First-principles data

Formula, Symmetry, Case, Functional, Remark, Result, lab value
Tl2VF6, "Fm-3m, cubic", +0.8% strain applied along the [111] axis, SCAN+rVV10, "doubtful: the average over energy may be far from the value at the Fermi level itself, and can even change the other way", average DOS within approximately ±0.2 eV of the Fermi level 0.873 states/eV per atom, -
Lu2Zn2Al4SiGe, "Amm2, orthorhombic", -, PBEsol+SOC, -, average DOS within approximately ±0.2 eV of the Fermi level 0.470 states/eV per atom, -
TaPd, "P4/nmm, tetragonal", -3% biaxial strain parallel to (001), LDA, -, average DOS within approximately ±0.2 eV of the Fermi level 0.567 states/eV per atom, -
NbAgCo3Ni, "R3m, rhombohedral", -, WC, -, average DOS within approximately ±0.2 eV of the Fermi level 1.047 states/eV per atom; spin polarization around the Fermi energy -44.75 %; maximum local spin moment 1.020 μ_B, -
NiAgCu3, "R3m, rhombohedral", -, r2SCAN, -, average DOS within approximately ±0.2 eV of the Fermi level 0.445 states/eV per atom; spin polarization around the Fermi energy -27.38 %; maximum local spin moment 0.445 μ_B, -
MnP-type zirconium monotelluride, "Pnma, orthorhombic", -, PBEsol, -, average DOS within approximately ±0.2 eV of the Fermi level 0.407 states/eV per atom, -
W2IrNi, P4/mmm, -, AM05, -, average DOS within approximately ±0.2 eV of the Fermi level 0.592 states/eV per atom; average vF 4.524 10⁵ m/s, -
MgYCuZn, "F-43m, cubic", fixed MgScCuZn cell, HSE06, -, average DOS within approximately ±0.2 eV of the Fermi level 0.430 states/eV per atom; average vF 5.976 10⁵ m/s, -
PtMn, "Pm-3m, cubic", fixed NiMn cell, LDA (VWN), -, average DOS within approximately ±0.2 eV of the Fermi level 1.177 states/eV per atom; average vF 3.979 10⁵ m/s; spin polarization around the Fermi energy -24.45 %; maximum local spin moment 3.212 μ_B, "unstrained PtMn (tetragonal, P4/mmm): ordered moment 4.3 μB (for Mn, 290 K)"
TaPdTe3S, Cm, on the lattice of PtPdTe3S, LDA, -, average DOS within approximately ±0.2 eV of the Fermi level 0.680 states/eV per atom, -
NiAl4Si, "P4/mmm, tetragonal", -, LDA, -, average DOS within approximately ±0.2 eV of the Fermi level 0.329 states/eV per atom, -
Heusler MnCo2Si, "Fm-3m, cubic", +3% biaxial strain parallel to (110), v2-sregTM, -, average DOS within approximately ±0.2 eV of the Fermi level 0.326 states/eV per atom; average vF 4.873 10⁵ m/s; spin polarization around the Fermi energy 99.51 %; maximum local spin moment 3.016 μ_B, "unstrained MnCo2Si (L21, Fm-3m): ordered moment 3.6 μB (for Mn)"
MnRuP4, "P2/m, monoclinic", -, r2SCAN, -, average DOS within approximately ±0.2 eV of the Fermi level 0.269 states/eV per atom; spin polarization around the Fermi energy -98.11 %; maximum local spin moment 1.220 μ_B, -
NbRhCu4, "F-43m, cubic", pressure: 3 GPa, r²SCAN-L, -, average DOS within approximately ±0.2 eV of the Fermi level 0.315 states/eV per atom, -
Ba2AlSi3, "Imm2, orthorhombic", -, BEEF-vdW, -, average DOS within approximately ±0.2 eV of the Fermi level 0.528 states/eV per atom, -
Sc2HfAlC, "P4/mmm, tetragonal", -, rev-vdW-DF2, -, average DOS within approximately ±0.2 eV of the Fermi level 0.393 states/eV per atom, -
A15 Ta3Au, Pm-3n, -, rSCAN, -, average DOS within approximately ±0.2 eV of the Fermi level 1.388 states/eV per atom, -
Hf2TaSe3Te3, P3m1, -, LDA, -, average DOS within approximately ±0.2 eV of the Fermi level 0.430 states/eV per atom, -
CaLa2Cu, R-3m, -, optB88-vdW, -, average DOS within approximately ±0.2 eV of the Fermi level 1.493 states/eV per atom; average vF 1.825 10⁵ m/s, -
InGa4PBi4, R3m, -, HSEsol, -, average DOS within approximately ±0.2 eV of the Fermi level 0.078 states/eV per atom, -
HfRhNiCu, "Pmmm, orthorhombic", +0.8% biaxial strain parallel to (001), WC, -, average DOS within approximately ±0.2 eV of the Fermi level 0.282 states/eV per atom; average vF 2.992 10⁵ m/s; ΔE vs. the undeformed cell 1.483 meV atom⁻¹; mean in-plane stress σ∥ (positive = tensile) 2.226 GPa, -
MoCo2, "Fd-3m, cubic", -, PBEsol+SOC, -, average DOS within approximately ±0.2 eV of the Fermi level 1.642 states/eV per atom; maximum local spin moment 0.831 μ_B; maximum on-site orbital magnetic moment (absolute value) 0.053 μ_B, -
PtTe, "R-3m, rhombohedral", +1.6% biaxial (0001) strain at constant perpendicular cell length, r²SCAN+rVV10, -, average DOS within approximately ±0.2 eV of the Fermi level 0.446 states/eV per atom; average vF 8.092 10⁵ m/s, -
epsilon-titanium(II) oxide, -, -, rSCAN, -, average DOS within approximately ±0.2 eV of the Fermi level 0.115 states/eV per atom, -
Sc3GeSe2, Immm, "+3% uniaxial strain along [100], other dimensions held", r2SCAN, -, "average DOS within approximately ±0.2 eV of the Fermi level 0.349 states/eV per atom; ΔE vs. the undeformed cell 8.443 meV atom⁻¹; σ (uniaxial, tension positive) 4.192 GPa", -
TaW3, "Immm, orthorhombic", +1% biaxial strain parallel to (001), PBEsol, -, average DOS within approximately ±0.2 eV of the Fermi level 0.373 states/eV per atom; average vF 7.760 10⁵ m/s; ΔE vs. the undeformed cell 4.718 meV atom⁻¹; mean in-plane stress σ∥ (positive = tensile) 4.647 GPa, -
Sc3GeTe2, "P-3m1, trigonal", -, rMS-RPBEl, -, average DOS within approximately ±0.2 eV of the Fermi level 0.410 states/eV per atom, -
ZrWS2Te2, "P3m1, trigonal", -, r2SCAN, -, average DOS within approximately ±0.2 eV of the Fermi level 0.292 states/eV per atom, -
ScNbW4, "F-43m, cubic", -, HISS, -, average DOS within approximately ±0.2 eV of the Fermi level 0.259 states/eV per atom, -
Ni2AuSn2, "P3m1, trigonal", -, r2SCAN, -, average DOS within approximately ±0.2 eV of the Fermi level 0.382 states/eV per atom, -
CSi4, Imma, -, r2SCAN, -, average DOS within approximately ±0.2 eV of the Fermi level 0.105 states/eV per atom, -
TaPt2, Cmcm, -, PBEsol, -, average DOS within approximately ±0.2 eV of the Fermi level 0.445 states/eV per atom; ħω_p (directional average) 4.178 eV; direction-averaged resistivity scaling figure of merit (ρ0λ) 15.76 10⁻¹⁶ Ω m²; ΔE (vs. I4/mmm phase) -7.88 meV atom⁻¹, -